Q: What does an independent-particle absorption spectrum (r2SCAN, shifted to HSE06+D3's gap) give for rhombohedral K<sub>2</sub>Li<sub>2</sub>SrBi<sub>2</sub> (space group R-3m, No. 166)?
A: The computed optical absorption edge minus bandgap is 0.23 eV.

Q: What does an independent-particle absorption spectrum (r2SCAN, shifted to HSE06's gap) give for LaTa7O19 (space group P-6c2)?
A: The computed optical absorption edge minus bandgap is 0.27 eV, the double refraction for 589 nm light is 0.076 and the index of refraction at 589 nm is 2.22.